Simulation summary

formula & system & theory & remark & result \\
\hline
an N vacancy near the interface of amorphous Al2O3 on amorphous Si3N4 & 3.1 Å into the amorphous Si3N4 from interface 2, at a site bonded to 3 Si & HSE06 & one site in one model; the glass itself may hold the carrier; not converged with the cell's size; this method missed its lab check & ε(+3/+1) − E$_{VBM}$, a-Si$_3$N$_4$ 0.18 eV; CTL (+3/+1) depth below the a-Si$_3$N$_4$ CBM 4.27 eV; ε(+3/+1) − E$_{VBM}$, a-Al$_2$O$_3$ 2.31 eV; CTL (+3/+1) depth below the a-Al$_2$O$_3$ CBM 3.13 eV \\
nitrogen vacancy near the Si$_3$N$_4$/Si(001) interface & 2.3 Å into the amorphous Si3N4 from interface 2, at a site bonded to 3 Si & HSE06 & one site in one model; includes a wider rearrangement of the stack; the carrier is trapped on other atoms nearby; its rebonding leaves an atom further out short of a bond; this method missed its lab check & ε(0/-1) − E$_{VBM}$, a-Si$_3$N$_4$ 2.35 eV; CTL (0/-1) depth below the a-Si$_3$N$_4$ CBM 2.10 eV \\
near-interface Ga vacancy, Si$_3$N$_4$ on the polar faces of Al$_{0.25}$Ga$_{0.75}$N & 5.8 Å into the Al0.25Ga0.75N from interface 1, the metal face, (0001), of Al0.25Ga0.75N against Si3N4, at a site bonded to 4 N & HSE06 & one site in one model; a metastable level; the defect moves or rebonds away from this site; this method missed its lab check & ε(+2/+1) − E$_{VBM}$, a-Si$_3$N$_4$ 0.18 eV; CTL (+2/+1) depth below the a-Si$_3$N$_4$ CBM 4.26 eV; E$_t$ − E$_v$ (+1/0), Al$_{0.25}$Ga$_{0.75}$N 1.00 eV; (+1/0) charge transition level below the CBM of Al$_{0.25}$Ga$_{0.75}$N 2.72 eV; ε(+1/0) − E$_{VBM}$, a-Si$_3$N$_4$ 0.17 eV; CTL (+1/0) depth below the a-Si$_3$N$_4$ CBM 4.27 eV \\